Calculations on NbGa (space group Cmcm, no. 63) (under biaxial strain of -1.5% in the (010) plane) with r2SCAN meta-GGA (remark: without LO-TO splitting) yield a top zone-centre optical mode of 312 cm⁻¹. Calculations on Ti2CoSi (space group F-43m) with DFT-LDA yield an elastic stiffness constant C<sub>12</sub> of 144.7 GPa, an elastic stiffness constant C<sub>44</sub> of 50.02 GPa, a highest spin magnetic moment among all atomic sites of 1.298 μB, a Poisson's ratio from the Hill-averaged bulk and shear moduli of 0.371, a speed of sound (longitudinal, polycrystalline) of 6.412 km/s and a v<sub>t</sub> (polycrystal) of 2.900 km/s. Calculations on MgTaN<sub>2</sub> (space group R-3m, no. 166) with PET-MAD-S 1.6 (machine-learned potential) yield a G<sub>VRH</sub> of 140.9 GPa, a VRH-averaged elastic modulus E of 349.1 GPa, an elastic stiffness constant C<sub>11</sub> of 448.6 GPa, an elastic stiffness constant C<sub>12</sub> of 119.9 GPa, an elastic stiffness constant C<sub>13</sub> of 109.5 GPa and an elastic stiffness constant C<sub>33</sub> of 429.5 GPa. Calculations on Ca<sub>2</sub>VO<sub>3</sub> (space group Immm, no. 71) ([010] axis strained uniaxially by +1.6%) with r2SCAN meta-GGA yield an atomic volume of 12 Å³/atom.